Crystal  Case  Functional  Result
gaseous MoCl5(OMe2)  name: pentachloro(dimethyl ether)molybdenum  ωB97M-V//ωB97X-D3(BJ)  Mo 4d character of the excess-electron orbital in the relaxed anion 65 %; Cl 3p character of the excess-electron orbital in the relaxed anion 32 %; root-mean-square radius of the excess electron's orbital at the optimized anion geometry 1.7 Å
gaseous MoCl2(CO)  name: carbonyldichloromolybdenum  ωB97M-V//ωB97X-D3(BJ)  Mo 4d character of the excess-electron orbital in the relaxed anion 63 %; C 2p character of the excess-electron orbital in the relaxed anion 18 %; O 2p character of the excess-electron orbital in the relaxed anion 16 %; root-mean-square radius of the excess electron's orbital at the optimized anion geometry 1.6 Å
gaseous MoOCl4  name: tetrachlorooxomolybdenum  ωB97M-V//ωB97X-D3(BJ)  Mo 4d character of the excess-electron orbital in the relaxed anion 66 %; Cl 3p character of the excess-electron orbital in the relaxed anion 31 %; root-mean-square radius of the excess electron's orbital at the optimized anion geometry 1.7 Å
gaseous MoCl5(AsH3)  name: (arsine)pentachloromolybdenum  ωB97M-V//ωB97X-D3(BJ)  Mo 4d character of the excess-electron orbital in the relaxed anion 66 %; Cl 3p character of the excess-electron orbital in the relaxed anion 31 %; root-mean-square radius of the excess electron's orbital at the optimized anion geometry 1.7 Å